Computed values

* pristine copper (111) substrate, surface Cu atom (bonded to 9 Cu, and to Cl of the adsorbate; 0.1 Å above the adsorbate-free surface's top heavy atom; one of 4 alike) beside reacted Si2Cl6 (split into Cl5Si2 (on Cu) and Cl (on Cu)), coverage 1.14 per nm²: RPBE ΔSCF on r²SCAN+rVV10 geometries (remark: its lab check passed, but had no case like this; other products may be lower) binding energy Eb of the copper 2p3/2 level with respect to the Fermi energy after calibration to one experimental line 932.60 eV, Cu 2p3/2 CLS relative to the substrate component -0.22 eV